| compound | system | method | remark | coverage-induced shift of the transition-state energy from its clean-surface value, both relative to the gas phase [eV] |
|---|---|---|---|---|
| dissociation of adsorbed SiHCl₃ into adsorbed SiHCl₂ and Cl on PF₃-precovered Ni/Si-terminated NiSi(111) (2.6 PF₃/nm²) | surface cell area 1.16 nm² | optB88-vdW//rev-vdW-DF2 | the same calculation in rev-vdW-DF2 missed its lab check on clean surfaces' barriers; the layer rearranges into a higher form than its reference, and a lower one may exist; the saddle is mainly another motion than the bond's breaking; it binds differently on the clean surface | -0.02 |
| dissociation of adsorbed CH₃CH₂OH into adsorbed CH₃CHOH and H on the Rh(111) surface precovered with 1.9 MeCp ligands per nm² | surface cell area 1.57 nm² | optB88-vdW//rev-vdW-DF2 | the same calculation in rev-vdW-DF2 missed its lab check on clean surfaces' barriers; it binds differently on the clean surface; the clean surface's cell may differ in width | 0.07 |
| HCOOH* dissociating to HCOO* + H* on Ru(0001) at 1.3 chd/nm² | 1.59 nm² cell, chd: 1,3-cyclohexadiene | r2SCAN+rVV10//rev-vdW-DF2 | the same calculation in rev-vdW-DF2 missed its lab check on clean surfaces' barriers; the search may have missed a lower arrangement of the layer; the clean surface's cell may differ in width | -0.09 |
| surface reaction HCOOH* → COOH* + H* over Mo(321) in the presence of 1.8 adsorbed acac groups per nm² | 1.67 nm² cell, acac: acetylacetonate | r2SCAN+rVV10//rev-vdW-DF2 | the same calculation in rev-vdW-DF2 missed its lab check on clean surfaces' barriers; the layer has a lower arrangement that the search missed; the clean surface's cell may differ in width | -0.09 |
| reaction Ir(C2H4)2(Cp)* → Ir(C2H4)2* + (Cp)* on Ir(111) precovered with 5.6 CO per nm² | surface cell area 1.61 nm² | r2SCAN+rVV10//rev-vdW-DF2 | the same calculation in rev-vdW-DF2 missed its lab check on clean surfaces' barriers; the clean surface's value is doubtful; DFT didn't follow the whole path | 0.13 |
| reaction Ni(cyclo[C(CHCH3)CHCHCHCH])* → Ni* + cyclo[C(CHCH3)CHCHCHCH]* on Ni-terminated δ-Ni2Si(100) (axes b < a < c) precovered with 15.3 Si per nm² | surface cell area 1.05 nm² | rev-vdW-DF2 | this method missed its lab check on clean surfaces' barriers; the saddle has no imaginary mode on a rigid slab; DFT didn't follow the whole path; the saddle is mainly another motion than the bond's breaking; it binds differently on the clean surface | 0.54 |
| the reaction SiHI2* → SiI2* + H* on Si-terminated Mo3Si(110) precovered with 14.8 F per nm² | 1.35 nm² cell | optB88-vdW//rev-vdW-DF2 | the same calculation in rev-vdW-DF2 missed its lab check on clean surfaces' barriers; the layer has a lower arrangement that the search missed; the surface itself rearranges; the layer rearranges into a higher form than its reference, and a lower one may exist; may include a further rebuilding of the surface | 1.48 |
| reaction Co(CH₂CHCH₂)(CO)₃* → Co(CH₂CHCH₂)(CO)₂* + CO* on the Co/Si termination of CoSi(100) precovered by H at 15.4 per nm² | surface cell area 1.56 nm² | rev-vdW-DF2 | this method missed its lab check on clean surfaces' barriers; the clean surface's value is doubtful | 1.28 |
| elementary step Si₂H₆* → SiH₃SiH₂* + H* on the Si termination of TaSi₂(10-12) at 6.5 nm⁻² I precoverage | surface cell area 1.53 nm² | RPBE//rev-vdW-DF2 | the surface itself rearranges; the layer rearranges into a higher form than its reference, and a lower one may exist; the search may have missed a lower arrangement of the layer; it binds differently on the clean surface; the clean surface's value is doubtful | 2.42 |